Simulation summary

r2SCAN meta-GGA predicts that a δ′-dititanium nitride(100) slab has an E_surf of 2.04 J/m^2.

DFT (PBEsol) predicts that a ScV2Al4(103) slab (space group I4/mmm, no. 139) has an E_surf of 2.10 J/m^2.

r2SCAN+rVV10 gives an YSb3Te6(10-17) slab (space group R3m, no. 160) an E_surf of 0.49 J/m^2.

r2SCAN+rVV10 gives an ordered W0.75Mo0.25S2(0001) slab (space group P-6m2, no. 187) an E_surf of 0.20 J/m^2.

r2SCAN meta-GGA predicts that a Zr2Fe3Si(20-23) slab (space group P63/mmc, no. 194) has an E_surf of 2.43 J/m^2.

r2SCAN meta-GGA predicts that a La2Cd6Sn3(11-21) slab (space group P-62m, no. 189) has an E_surf of 0.70 J/m^2.

r2SCAN meta-GGA predicts that a CaTi2O4(130) slab (space group Cmcm, no. 63) has an E_surf of 1.03 J/m^2.

r2SCAN+rVV10 predicts that the (0001) surface of MoSn2 (space group P6222) has an E_surf of 1.41 J/m^2.